rhombohedral HfTiC [R3m, rhombohedral]; SCAN+rVV10 (remark: doubtful: it includes the strain energy of another functional's geometry); heat of formation -0.8 eV atom⁻¹